{"formula": "Si3GeTe4I4", "sg": "P1", "xc": "r²SCAN+D3(BJ)", "mean distance from Ge to its 4 nearest neighbours [Å]": 2.532}
{"formula": "InAlAsP", "sg": "Pmmn", "xc": "r²SCAN-L", "remark": "doubtful: it includes the strain energy of another functional's geometry", "energy of formation [eV/atom]": -0.2}